HfZr3S8, Te substituting for S (next to 3 Zr) in a sheet, 1 in 24 by N12 -> ionization potential 5.96 eV
Rb2 S4 Sc1 Y1(11-20) (P-3m1, no. 164), slab thickness = 7.8 Å by BEEF-vdW (remark: doubtful: it includes the strain energy of another functional's geometry) -> surface energy 0.51 J/m²
Mg3 O8 Si2 Zn1 (P-3m1, no. 164), In-for-Si substitution (InSi), 1 in every 6 substituted by DFT-PBEsol -> net spin moment of the cell 0.999 μB, largest spin moment on one atom 0.104 μB
Al6 Au3 Co1 (P3m1, no. 156), neutral Au vacancy (VAu) (next to 8 Al and 3 Au), supercell of 40 atoms by DFT-HSE06 -> density of states within about 0.4 eV of the Fermi level 0.185 states/eV per atom
Al1 Nb1 O8 Sc1 Ta1 (Cm, no. 8) by GW (G0W0 from PBEsol) -> calculated band gap 5.32 eV
6H-zinc monosulfide, Sb-for-Zn substitution (SbZn) (site 2 of 3), 1 in every 18 substituted by DFT-PBEsol -> calculated gap between filled and empty levels 0.375 eV
Ge1 Se3 Sn2(11-20) (P3m1, no. 156), slab thickness = 4.1 Å by PET-OMAD-S (machine-learned potential) -> surface energy 0.24 J/m²
Ag1 Al1 (C2/m, no. 12) by DFT-HSE06 -> density of states within about 0.2 eV of the Fermi level 0.235 states/eV per atom